[TASK] interstitial hydrogen near the interface between amorphous HfO2 and the underlying amorphous In2O3, z = 0.9 Å into a-HfO2 (z = 0 at interface 2), nearest bonded atoms 1 O at q = +1 and 2 In at q = -1 (remark: one site in one model; shallow levels aren't counted): stable charge q between the valence and conduction band edges of a-In2O3 = 1 e